| compound | symmetry | case | theory | result |
|---|---|---|---|---|
| VWCr2 | Fm-3m, no. 225 | (110) surface, 8.3 Å thick layer | MVS | average DOS within approximately ±0.2 eV of the Fermi level 0.852 states/eV per atom |
| potassium hexabromoosmate(IV) | C2/m, no. 12 | (001) surface, 17.8 Å thick layer | DFT (PBEsol) | average DOS within approximately ±0.2 eV of the Fermi level 0.559 states/eV per atom; degree of spin polarisation around EF -98.70 %; highest spin moment of any atom 1.276 μ_B |
| Y3PdIn2Al3 | P-62m, no. 189 | (10-10) surface, 6.2 Å thick layer | HISS | average DOS within approximately ±0.2 eV of the Fermi level 0.683 states/eV per atom |
| Ni2HfGe2 | I4/mmm, no. 139 | (100) surface, 7.6 Å thick layer | hybrid DFT (HSE06) | average DOS within approximately ±0.2 eV of the Fermi level 0.544 states/eV per atom |
| Cu2HgSiSe2Te2 | Fmm2, no. 42 | (110) surface, 14.8 Å thick layer | r2SCAN+D3(BJ) | average DOS within approximately ±0.2 eV of the Fermi level 0.552 states/eV per atom |
| TaSn | P2_13, no. 198 | (001) surface, 8.1 Å thick layer | rMS-RPBEl | average DOS within approximately ±0.2 eV of the Fermi level 0.553 states/eV per atom |
| CrB-type strontium monogermanide | Cmcm, no. 63 | (001) surface, 10.3 Å thick layer | hybrid DFT (HSE06) | average DOS within approximately ±0.2 eV of the Fermi level 0.194 states/eV per atom |
| cobalt | - | (0001)-oriented film, around 10 Å in thickness | hybrid DFT (HSE06) | average DOS within approximately ±0.2 eV of the Fermi level 0.284 states/eV per atom; degree of spin polarisation around EF -32.11 %; highest spin moment of any atom 2.052 μ_B |
| CaNbB4 | P6/mmm | (11-20) surface, 7.7 Å film | HSE12s | average DOS within approximately ±0.2 eV of the Fermi level 0.319 states/eV per atom |
| Y4TaN5 | I4 | (110) surface, 15.8 Å film | DFT (r2SCAN) | average DOS within approximately ±0.2 eV of the Fermi level 0.359 states/eV per atom |
| HfNiSi2 | P4/nmm, no. 129 | - | DFT (r2SCAN) | average DOS within approximately ±0.2 eV of the Fermi level 0.556 states/eV per atom |
| Ta6NbCo6 | R-3m | (10-11) surface, 12.6 Å film | HSEsol | average DOS within approximately ±0.2 eV of the Fermi level 0.711 states/eV per atom |